According to optB88-vdW//r2SCAN+rVV10, the reaction [C5H7O2]* + Hf(NEtMe)4 → NEtMe* + [C5H7O2]Hf(NEtMe)3* (Hf(NEtMe)4 = tetrakis(ethylmethylamido)hafnium) at a full inhibitor layer of acetylacetone (enol) (bound by Hacac + OH* → C5H7O2* + H2O; 3.3 per nm²), less one molecule per cell, on a-HfO2 (6.7 OH/nm²) (slab cell with a surface area of 1.19 nm²) (remark: not checked against measurements; one patch of a glass that a learned potential made; other bonds change too) has a reaction energy before product desorption, relative to the separated reactants of -0.31 eV.